[r2SCAN] ordered Cu5Sn0.5Ge0.5 (C2/m): density of states within about 0.4 eV of the Fermi level = 0.276 states/eV per atom
[PBEsol] Sr2TlInBrCl5 (P1): mean electronic relative permittivity = 3.322, long-wavelength refractive index (mean over directions) = 1.823
[HSE06+D3(BJ)] AuAsSe (Cm), on the lattice of AuAsTe (remark: without LO-TO splitting): highest zone-center phonon = 276 cm⁻¹
[vdW-DF3-opt2] B2NP (P-4m2), under 2 GPa: volume = 9 Å³ per atom